Simulation summary

BEEF-vdW gives an iodine-on-chlorine substitution in rhombohedral Ba2AuO2Cl [R-3m, No. 166] (1/7 substitution) (remark: doubtful: it includes the strain energy of another functional's geometry) a substitution energy of 1.2 eV.